We ran r²SCAN on AlB₃As₄ [R3m] and found that its mean atomic volume is 15.9 Å³/atom.

We ran r²SCAN on Cu2Hg2In2TeS5 [P1] and found that its highest zone-center phonon frequency of the computed cell is 312.2 cm-1 and its enthalpy of mixing ΔH_mix from the Cm end members CuHgInTe₃ and CuHgInS₃ is 16.32 meV/atom.